Computed values

Crystal & Space group & Case & Method & Remark & Result \\
\hline
Mo & Im$\bar{3}$m & unsupported (111) film with a thickness of 0.73 nm, made, 8 layers of atoms, upper face decorated with ordered fluorine adatoms at an areal density of 5.8 nm⁻² & PBEsol on rescaled r2SCAN geometries & this method missed its lab check on elements' work functions & electron work function W, mean of the top and bottom sides 4.37 eV \\
clean W(110) & - & inhibitor layer of benzaldehyde (bound by benzaldehyde → C7H5O* + ½ H2), 1.48 nm² slab cell, inhibitor loading 0.7 molecules/nm² & r2SCAN+rVV10 & - & vacuum level relative to the Fermi level, E$_{vac}$ − E$_F$ 4.54 eV \\
I-adsorbed Ag(111) (θ = 6.9 I/nm², initially adsorbate-free surface) & - & surface unit cell of 0.86 nm² & RPBE//r2SCAN+rVV10 & a rebuilt layer, which a real surface needn't reach; r2SCAN+rVV10 missed its lab check on level shifts & electronic work function 5.28 eV; work function change upon surface modification 1.02 eV \\
N-adsorbed Cu(110) (θ = 5.6 N/nm², initially adsorbate-free surface) & - & surface unit cell of 0.72 nm² & r2SCAN+rVV10 & a rebuilt layer, which a real surface needn't reach; this method missed its lab check on level shifts & electronic work function 5.19 eV; work function change upon surface modification 0.65 eV \\
an adlayer of CH3CH(CH3)O on Si-terminated C49-TiSi2(021) (axes a < c < b) & - & 1.36 nm² cell & rev-vdW-DF2 & - & work function at a coverage of 2.9 per nm² 3.29 eV; mean Bader partial charge summed over each adsorbate, at 2.9 adsorbates per square nanometer -0.84 e; work function at a coverage of 3.7 per nm² 3.35 eV; mean Bader partial charge summed over each adsorbate, at 3.7 adsorbates per square nanometer -0.84 e; work function at a coverage of 4.4 per nm² 3.57 eV; mean Bader partial charge summed over each adsorbate, at 4.4 adsorbates per square nanometer -0.83 e \\
clean Ru(0001) & - & full inhibitor layer of benzaldehyde (bound by benzaldehyde → C7H5O* + ½ H2), 1.57 nm² slab cell, inhibitor loading 2.5 molecules/nm² & r2SCAN+rVV10 & - & vacuum level relative to the Fermi level, E$_{vac}$ − E$_F$ 3.82 eV \\
NiSi$_2$ & Fm$\bar{3}$m & freestanding NW (wire axis ∥ [110], D = 1.02 nm), 24 atoms per unit cell, composition Ni$_8$Si$_{16}$ & PBEsol on rescaled r2SCAN geometries & this method missed its lab check on elements' work functions & workfunction ϕ 4.77 eV \\
clean (100) surface of TiN & - & full inhibitor layer of butanethiol (bound by BuSH → C4H9S* + ½ H2), 1.78 nm² slab cell, inhibitor loading 5.6 molecules/nm² & r2SCAN+rVV10 & its electronic state is in doubt & vacuum level relative to the Fermi level, E$_{vac}$ − E$_F$ 3.79 eV \\